DFT results

Calculations on WPt3 in Pmmn with DFT-PBEsol yield a cell volume per atom of 15.0 A^3/atom.

Calculations on KBaMo6Te6 in P-6, no. 174 with DFT (r2SCAN) yield a cell volume per atom of 26.8 A^3/atom.

Calculations on Mg2CdHgTe4 in P3m1, no. 156 with DFT-PBEsol yield a cell volume per atom of 33.9 A^3/atom.

Calculations on LiRuO3 in R-3c, no. 167 with DFT-PBEsol yield a cell volume per atom of 9.5 A^3/atom.